lanthanum platinum boride La2Pt5B2 (space group P4/mmm) by r2SCAN => G 43 GPa, E 116 GPa
indium iridium oxide In6IrO12 (space group R-3) by r2SCAN => G 63 GPa, E 169 GPa
Ba2Pt2Al (space group Immm) by r2SCAN => G 19 GPa, E 51 GPa
Ir8Ge7B (space group Pm) by r2SCAN => G 75 GPa, E 198 GPa
BeRb2SiTe2Se2 (space group C2/c) by r2SCAN+rVV10 => G 7 GPa, E 19 GPa
iron zirconium ruthenium telluride FeZr4Ru3Te4 (space group P-43m) by r2SCAN+rVV10 => G 71 GPa, E 185 GPa
TcIn22Sc8MgS48 (space group R3) by r2SCAN => G 31 GPa, E 82 GPa
Co2Ni2Cu intermetallic (space group P-3m1) by r2SCAN => G 95 GPa, E 248 GPa